First-principles data

| formula | case | theory | remark | ΔE‡ relative to the separated reactants [eV] | activation energy from the adsorbed state [eV] | reaction energy from the separated reactants to the adsorbed products [eV] | reaction energy to the fully separated products, referenced to the separated reactants [eV] |
|---|---|---|---|---|---|---|---|
| β-Si3N4(0001) with 6.0 OH and 6.0 NH per nm² | reaction O-H* + MoO2Cl2 → O-MoO2Cl* + HCl at a full inhibitor layer of bis(dimethylamino)dimethylsilane (bound by SiMe2(NMe2)2 + H* → SiC4H12N* + C2H7N; 2.0 per nm²), less one molecule per cell,, 1.50 nm² cell | optB88-vdW//r2SCAN+rVV10 | not checked against measurements; the slab has a lower form | 0.01 | 0.99 | -0.75 | -0.19 |